formula, space group, system, theory, result
hexagonal AlB2Sb3, P-6m2, -, r2SCAN+D4, DOS within ~0.4 eV of E_F 0.309 states/eV per atom
trigonal CoAgCu, P3m1, -3% (0001) biaxial strain, GGA-PBE, DOS within ~0.4 eV of E_F 0.758 states/eV per atom; largest on-site spin moment 1.632 Bohr magnetons; E_strained − E_unstrained 24.93 meV per atom; mean in-plane normal stress in the tension-positive convention -10.79 GPa
monoclinic ZrAl5C6, C2/m, -, GGA-PBE, DOS within ~0.4 eV of E_F 0.527 states/eV per atom
hexagonal ordered W0.25Mo0.75N, P63mc, +2% (0001) biaxial strain, DFT-LDA, DOS within ~0.4 eV of E_F 0.386 states/eV per atom